PET-OMat-S (machine-learned potential) predicts that Ti2MnRh intermetallic in P4/mmm, tetragonal has a lowest optical phonon at the zone centre (negative if imaginary) of 156.2 cm⁻¹.
DFT (PBEsol) predicts that MgNiZn intermetallic in Imma, orthorhombic (uniaxially strained by -0.75% along [100]) has a density of states within about 0.2 eV of the Fermi level of 0.432 states/eV per atom, an energy relative to the unstrained cell of 0.376 meV/atom and a uniaxial stress, positive in tension of -1.123 GPa.
DFT-LDA predicts that GeSi2Sn in P-4m2, tetragonal ((001) in-plane biaxial strain of +2%) has an energy relative to the unstrained cell of 7.013 meV/atom and a mean in-plane stress, positive in tension of 2.307 GPa.
DFT (PBE) gives Fe4Co3Pd in P4/mmm a volume of 12.1 Å³/atom.
PET-OMat-S (machine-learned potential) predicts that CoAgCu2 intermetallic in R-3m, rhombohedral has a formation energy of 0.20 eV/atom.
DFT (PBEsol) gives the lanthanum tantalum oxide LaTaO4 in P2_1, monoclinic a mean distance from the La site to its 7 nearest neighbours of 2.485 Å.
PBE0@PBE gives Ruddlesden-Popper Ba2SnO4 in I4/mmm (+3% biaxial strain in the (110) plane, other dimensions held) a calculated band gap of 4.67 eV.
DFT (PBE) predicts that HfZr2Ga intermetallic in Fm-3m, cubic has a volume of 20.5 Å³/atom.
PET-OMat-S (machine-learned potential) gives NiPd intermetallic in P-3m1, trigonal (uniaxially strained by -1.5% along [1-100]) a volume of 13.2 Å³/atom.
SCAN gives Mo6AlGe in Pm-3 a calculated band gap of 0.00 eV.
DFT (PBE) gives Na2O4SiZn in Pc, monoclinic ((001) in-plane biaxial strain of -2.4%) an energy relative to the unstrained cell of 3.842 meV/atom and a mean in-plane stress, positive in tension of -1.797 GPa.
PET-OMat-S (machine-learned potential) predicts that the hafnium zirconium titanium nitride HfZrTiN3 in P3m1, trigonal has a volume of 11.2 Å³/atom.